Simulation summary

Task: estimate the DFT-HSE06 result for monoclinic In2O3 in C2/m, no. 12 (-3% uniaxial strain along [100]).
Answer: distance from indium to the furthest atom in its first coordination sphere 2.474 Å and mean strain normal to the load axis 1.358 %

Q: What does DFT-r2SCAN give for orthorhombic CaCuIn2 in Cmcm, no. 63 (at 1 GPa)?
A: The distance from indium to the furthest atom in its first coordination sphere is 3.476 Å and the volume change is -1.679 %.

Task: estimate the DFT-HSE06 result for monoclinic In4Al2AsPSb4 in C2, no. 5 (at 1 GPa).
Answer: distance from indium to the furthest atom in its first coordination sphere 2.781 Å and volume change -1.772 %

Q: What does r2SCAN+D3(BJ) give for monoclinic InSbS3 in C2/m, no. 12 (-1% biaxial strain in the (100) plane)?
A: The distance from indium to the furthest atom in its first coordination sphere is 2.646 Å and the strain perpendicular to the (100) plane is 0.784 %.